Simulation summary

Task: estimate the r2SCAN+U+rVV10 result for rhombohedral Na₂PbMnCl₆ (sodium lead manganese chloride) (space group R3).
Answer: in-plane (ab) hole effective mass 3.5 m₀ and m_h* along c 2.8 m₀